Computed values

MACE-MPA-0 (machine-learned potential) gives a neutral H interstitial in orthorhombic Ca3GeO [Imma] (30-atom supercell, elemental reference states) a ΔEf of 0.27 eV.

DFT (LDA) gives a neutral H interstitial in B2 NiAl (in the nickel-rich limit, using a cell of 32 atoms) (remark: doubtful: it includes the strain energy of another functional's geometry) a ΔEf of 0.29 eV.